r2SCAN meta-GGA run on Ca2Pd6Sb (R-3m, no. 166) finished: calculated VBM–CBM gap = 0.00 eV